SrZnCdGeSi (space group C2)
functional: AM05
remark: doubtful: it includes the strain energy of another functional's geometry
mixing energy relative to SrZn₂GeSi and SrCd₂GeSi in the I4mm structure: 25.76 meV atom⁻¹